Simulation summary

* a-HfO2 (6.7 OH/nm²), reaction O-H* + GeCl4 → O-GeCl3* + HCl, in-plane cell area 1.19 nm², pressure of the gas 10 Pa: transition-state theory on optB88-vdW//r²SCAN+rVV10 (remark: not checked against measurements; one patch of a glass that a learned potential made) Arrhenius activation energy for desorption of the gaseous product at 250 °C 0.30 eV, log10 of the desorption rate constant of the gaseous product in s⁻¹ at 250 °C 11.7